Calculations on InY2 (space group P6_3/mmc) with r²SCAN yield a computed E_g of 0.00 eV. With HSE06, we obtain for Ba8Bi4O17 (space group Cm) an electronic contribution to the dielectric constant of 4.57, an optical index n of 2.14, a birefringence Δn of 0.078, a sub-bandgap reflectance of 0.132 and an electronic polarizability α_e of 67.9 Å³ per formula unit. With r²SCAN, we obtain for Ca10P6O24Te (space group P-3) (at T = 300 K) a cubic anharmonicity of the forces at classical thermal amplitudes as a percentage of the harmonic term of 14, a percentage contribution of four-phonon processes to the scattering of heat-carrying phonons of 24 and an off-diagonal contribution to lattice thermal conductivity in percent of 48. Calculations on AlCuPt2 (space group P4/mmm) with r²SCAN + SOC (remark: The undoped crystal's own electrons and holes change the coefficient by 10 μV/K or more up to 10²¹ per cm³ at 300 K, up to 10²¹ at 600 K and up to 10²¹ at 900 K, and the second set's often at heavier doping and lower temperature too. Those values hang on the overlap, and on giving electrons and holes the same relaxation time) yield a Seebeck coefficient α at 300 K without doping of 6 μV/K, a Seebeck coefficient α at 600 K without doping of 10 μV/K and a Seebeck coefficient α at 900 K without doping of 13 μV/K. Calculations on CuYSrTe2Se (space group Cmcm) with r²SCAN + SOC (remark: The undoped crystal's own electrons and holes change the coefficient by 10 μV/K or more up to 10¹⁸ per cm³ at 900 K, and the second set's often at heavier doping and lower temperature too. Those values hang on the gap, and on giving electrons and holes the same relaxation time. r2SCAN usually makes a gap too narrow. HSE06 gives these bands a gap of 1.10 eV) yield a Seebeck coefficient at zero doping and 600 K with 1/τ(E) ∝ DOS(E) of -137 μV/K and a Seebeck coefficient at zero doping and 900 K with 1/τ(E) ∝ DOS(E) of -179 μV/K. Calculations on CsZr2As3O12 (space group R-3c) (at T = 300 K) with r²SCAN yield a frequency at 50% cumulative lattice thermal conductivity of 65 cm-1 and a frequency at 90% cumulative lattice thermal conductivity of 266 cm-1. With r²SCAN+U, we obtain for Mn3Cr3O8 (space group C2/m) a one-dimensional r.m.s. amplitude of vibration of manganese atoms at 298 K of 0.070 Å, a one-dimensional r.m.s. amplitude of vibration of chromium atoms at 298 K of 0.060 Å and a one-dimensional r.m.s. amplitude of vibration of oxygen atoms at 298 K of 0.072 Å. Calculations on p-type carriers in Sr3B2N4 (space group Pm-3m) with HSE06 + SOC yield a thermopower at 900 K for a doping level of 1e+18 cm⁻³ of 712 μV/K, a thermopower at 900 K for a doping level of 1e+19 cm⁻³ of 514 μV/K, a thermopower at 900 K for a doping level of 1e+20 cm⁻³ of 318 μV/K and a thermopower at 900 K for a doping level of 1e+21 cm⁻³ of 135 μV/K.